Calculated properties

| compound | symmetry | system | method | result |
|---|---|---|---|---|
| Zr3CdO | Cmcm | (021) surface | r²SCAN | surface energy 1.58 J m⁻² |
| HoScHg | Pnma | - | r2SCAN, from the Fermi surface | average unscreened plasma frequency 1.51 eV |